GGA-PBEsol predicts that L11 CuNi in R-3m, #166 has a lattice constant a of 2.472 Å, a lattice constant c of 12.21 Å, a density of 9.424 g/cm³, a mean distance to the nearest neighbour of 2.472 Å and a shortest distance from Ni to another atom of 2.472 Å. PET-MAD-S 1.6 (machine-learned potential) predicts that NbP2Ta in P-6m2, #187 has a lowest optical phonon at the zone centre (negative if imaginary) of 172.1 cm⁻¹. GGA-PBE gives RuNiGeSi in P21/m (+4.5% biaxial strain in the (010) plane) a longest distance from Ge to its first shell of neighbours of 2.967 Å and a strain normal to the (010) plane of -4.162 %. GGA-PBEsol predicts that CoIn2Li4Zn in R3m, #160 (+0.8% (10-10) biaxial strain) has a volume of 15.4 Å³/atom. GGA-PBEsol gives O12Si3Sn2Ti in P2, #3 (-1% (100) biaxial strain) a mean electron mass of 0.82 m_e. GGA-PBE predicts that HgSb2Si in R3m, #160 (external pressure of 1.5 GPa) has a change in volume of -3.289 %. PET-OMat-S (machine-learned potential) gives Fe2IrOsTa4 in R-3m, #166 (-1.2% strain applied along the [0001] axis) an energy relative to the unstrained cell of 1.634 meV/atom and a uniaxial stress, positive in tension of -2.786 GPa. PET-MAD-S 1.6 (machine-learned potential) gives Ca3CTe in Pm-3m (-1.5% uniaxial strain along [001]) (remark: without LO-TO splitting) a top optical phonon of 400 cm-1. HSEsol predicts that Se5Te in P2, #3 has a calculated band gap of 0.69 eV. rigid-ion Morse (force field) gives BaCaTi2O6 in R3m (remark: doubtful) a longitudinal speed of sound in a polycrystal of 7.658 km/s, a transverse speed of sound in a polycrystal of 4.353 km/s and an elastic Debye temperature of 626.5 K. PBE+D3(BJ) predicts that CdMgSSe in Pmm2, #25 has a calculated smallest direct gap of 1.686 eV. LAK predicts that monoclinic aluminium niobate has a volume of 11.9 Å³/atom.